First-principles data

gaseous MoCl(CO), name: carbonylchloromolybdenum | G0W0@ωB97X-D3(BJ)//ωB97X-D3(BJ) (remark: not checked against measurements) | binding energy of the occupied level numbered 13 from the HOMO, degenerate sets counted once 35.9 eV
gaseous Rh(MeCp)(C2H4)2, name: bis(ethylene)(methylcyclopentadienyl)rhodium | G0W0@ωB97X-D3(BJ)//ωB97X-D3(BJ) (remark: not checked against measurements) | binding energy of the occupied level numbered 13 from the HOMO, degenerate sets counted once 13.1 eV | binding energy of the occupied level numbered 14 from the HOMO, degenerate sets counted once 13.5 eV | binding energy of the occupied level numbered 15 from the HOMO, degenerate sets counted once 13.9 eV | binding energy of the occupied level numbered 16 from the HOMO, degenerate sets counted once 14.3 eV | binding energy of the occupied level numbered 17 from the HOMO, degenerate sets counted once 14.5 eV | binding energy of the occupied level numbered 18 from the HOMO, degenerate sets counted once 14.5 eV
gaseous CoCp(CO)(NMe3), name: carbonyl(cyclopentadienyl)(trimethylamine)cobalt | G0W0@ωB97X-D3(BJ)//ωB97X-D3(BJ) (remark: not checked against measurements; a ground state's spin is unsure) | binding energy of the occupied level numbered 13 from the HOMO, degenerate sets counted once 10.3 eV | binding energy of the occupied level numbered 14 from the HOMO, degenerate sets counted once 10.7 eV | binding energy of the occupied level numbered 15 from the HOMO, degenerate sets counted once 12.4 eV | binding energy of the occupied level numbered 16 from the HOMO, degenerate sets counted once 13.0 eV | binding energy of the occupied level numbered 17 from the HOMO, degenerate sets counted once 13.0 eV | binding energy of the occupied level numbered 18 from the HOMO, degenerate sets counted once 13.3 eV
gaseous MoF5(hmds), name: (bis(trimethylsilyl)amido)pentafluoromolybdenum | G0W0@ωB97X-D3(BJ)//ωB97X-D3(BJ) (remark: not checked against measurements) | binding energy of the occupied level numbered 13 from the HOMO, degenerate sets counted once 14.1 eV | binding energy of the occupied level numbered 14 from the HOMO, degenerate sets counted once 14.3 eV | binding energy of the occupied level numbered 15 from the HOMO, degenerate sets counted once 14.4 eV | binding energy of the occupied level numbered 16 from the HOMO, degenerate sets counted once 14.5 eV | binding energy of the occupied level numbered 17 from the HOMO, degenerate sets counted once 14.7 eV | binding energy of the occupied level numbered 18 from the HOMO, degenerate sets counted once 14.8 eV
gaseous CoI(CO)3, name: tricarbonyliodocobalt | G0W0@ωB97X-D3(BJ)//ωB97X-D3(BJ) (remark: not checked against measurements; a ground state's spin is unsure) | binding energy of the occupied level numbered 13 from the HOMO, degenerate sets counted once 17.3 eV | binding energy of the occupied level numbered 14 from the HOMO, degenerate sets counted once 20.0 eV | binding energy of the occupied level numbered 15 from the HOMO, degenerate sets counted once 20.0 eV | binding energy of the occupied level numbered 16 from the HOMO, degenerate sets counted once 20.2 eV | binding energy of the occupied level numbered 17 from the HOMO, degenerate sets counted once 36.2 eV
gaseous Ti(NMe2)3(OSiH3), name: tris(dimethylamido)(siloxo)titanium | G0W0@ωB97X-D3(BJ)//ωB97X-D3(BJ) (remark: not checked against measurements) | binding energy of the occupied level numbered 13 from the HOMO, degenerate sets counted once 17.4 eV | binding energy of the occupied level numbered 14 from the HOMO, degenerate sets counted once 19.7 eV | binding energy of the occupied level numbered 15 from the HOMO, degenerate sets counted once 22.7 eV | binding energy of the occupied level numbered 16 from the HOMO, degenerate sets counted once 27.0 eV | binding energy of the occupied level numbered 17 from the HOMO, degenerate sets counted once 28.7 eV
gaseous B(CH2SiMe3)Cl2, name: dichloro(trimethylsilylmethyl)borane | G0W0@ωB97X-D3(BJ)//ωB97X-D3(BJ) (remark: not checked against measurements) | binding energy of the occupied level numbered 13 from the HOMO, degenerate sets counted once 22.2 eV | binding energy of the occupied level numbered 14 from the HOMO, degenerate sets counted once 23.4 eV | binding energy of the occupied level numbered 15 from the HOMO, degenerate sets counted once 25.1 eV | binding energy of the occupied level numbered 16 from the HOMO, degenerate sets counted once 26.1 eV
gaseous SiMe3(iBu), name: isobutyltrimethylsilane | G0W0@ωB97X-D3(BJ)//ωB97X-D3(BJ) | binding energy of the occupied level numbered 13 from the HOMO, degenerate sets counted once 18.7 eV
gaseous Rh(OMe)3, name: trimethoxorhodium | G0W0@ωB97X-D3(BJ)//ωB97X-D3(BJ) (remark: not checked against measurements) | binding energy of the occupied level numbered 13 from the HOMO, degenerate sets counted once 30.4 eV
gaseous CH2Ph, name: benzyl radical | G0W0@ωB97X-D3(BJ)//ωB97X-D3(BJ) (remark: not checked against measurements) | binding energy of the occupied level numbered 13 from the HOMO, degenerate sets counted once 17.1 eV | binding energy of the occupied level numbered 14 from the HOMO, degenerate sets counted once 19.0 eV | binding energy of the occupied level numbered 15 from the HOMO, degenerate sets counted once 19.7 eV | binding energy of the occupied level numbered 16 from the HOMO, degenerate sets counted once 21.3 eV | binding energy of the occupied level numbered 17 from the HOMO, degenerate sets counted once 21.8 eV | binding energy of the occupied level numbered 18 from the HOMO, degenerate sets counted once 23.6 eV
gaseous WF5Cl, name: chloropentafluorotungsten | G0W0@ωB97X-D3(BJ)//ωB97X-D3(BJ) (remark: not checked against measurements) | binding energy of the occupied level numbered 13 from the HOMO, degenerate sets counted once 37.2 eV | binding energy of the occupied level numbered 14 from the HOMO, degenerate sets counted once 38.1 eV
gaseous MoCpCl, name: chloro(cyclopentadienyl)molybdenum | G0W0@ωB97X-D3(BJ)//ωB97X-D3(BJ) (remark: not checked against measurements) | binding energy of the occupied level numbered 13 from the HOMO, degenerate sets counted once 23.2 eV | binding energy of the occupied level numbered 14 from the HOMO, degenerate sets counted once 23.6 eV | binding energy of the occupied level numbered 15 from the HOMO, degenerate sets counted once 27.5 eV
gaseous Ge(hmds), name: (bis(trimethylsilyl)amido)germanium | G0W0@ωB97X-D3(BJ)//ωB97X-D3(BJ) (remark: not checked against measurements) | binding energy of the occupied level numbered 13 from the HOMO, degenerate sets counted once 14.5 eV | binding energy of the occupied level numbered 14 from the HOMO, degenerate sets counted once 15.0 eV | binding energy of the occupied level numbered 15 from the HOMO, degenerate sets counted once 16.0 eV | binding energy of the occupied level numbered 16 from the HOMO, degenerate sets counted once 16.3 eV | binding energy of the occupied level numbered 17 from the HOMO, degenerate sets counted once 16.3 eV | binding energy of the occupied level numbered 18 from the HOMO, degenerate sets counted once 22.0 eV
gaseous TaCl4(OH), name: tetrachloro(hydroxo)tantalum | G0W0@ωB97X-D3(BJ)//ωB97X-D3(BJ) (remark: not checked against measurements) | binding energy of the occupied level numbered 13 from the HOMO, degenerate sets counted once 24.8 eV | binding energy of the occupied level numbered 14 from the HOMO, degenerate sets counted once 25.3 eV | binding energy of the occupied level numbered 15 from the HOMO, degenerate sets counted once 31.9 eV